YIrAl4Si2 in P4/mmm by DFT-r2SCAN → shear modulus 46.0 GPa, Young's modulus 121 GPa, Poisson ratio 0.32, density 5.23 g/cm³, hydrostatic bulk modulus 112 GPa, universal anisotropy index 0.48